Computed values

C$_{6}$H$_{14}$Bi$_{2}$I$_{8}$N$_{2}$O$_{4}$S$_{2}$ (P2$_{1}$); r²SCAN+rVV10; electron effective mass 2.70 m_0
Cs$_{2}$I$_{6}$LiSc (P$\bar{3}$m1); r²SCAN+rVV10; electron effective mass 2.90 m_0
sodium carbonate (P6$_{3}$/mmc); r2SCAN; electron effective mass 0.61 m_0
Br$_{2}$Cl$_{6}$CrSn$_{3}$ (C2/m); r²SCAN+U+rVV10; electron effective mass 1.60 m_0
monoclinic C4H5AgN2 (P2_1/c, no. 14); r²SCAN+rVV10; electron effective mass 2.00 m_0
CuInO$_{3}$SSr$_{2}$ (P4/nmm); r2SCAN; electron effective mass 0.28 m_0
Cs$_{2}$F$_{4}$Sn (Cmcm); r2SCAN; electron effective mass 0.66 m_0
AgCl$_{6}$InTl (C2); r²SCAN+rVV10; electron effective mass 16.00 m_0
magnesium sulfite (Pnma); r2SCAN; electron effective mass 1.40 m_0
cobalt(III) phosphate (P2$_{1}$); r²SCAN+U; electron effective mass 14.00 m_0
Cs2Li2P2Se6 (C2/m); r²SCAN+rVV10; electron effective mass 0.57 m_0
trigonal Sm2O2Se (P-3m1, no. 164); r2SCAN; electron effective mass 0.63 m_0